Calculated properties

DFT (r2SCAN) gives TiNbCo4 (space group Pmma, No. 51) (2 + 2 superlattice) (remark: doubtful) a net magnetization of 0.89 μ_B/atom.